When orthorhombic Zr-Pt-Pd compound Zr2PtPd (Cmmm, No. 65) is calculated with TM, the near-Fermi-level density of states (DOS, window half-width ≈ 0.2 eV) is 1.080 states/eV per atom and the mean Fermi speed is 4.293 10⁵ m/s.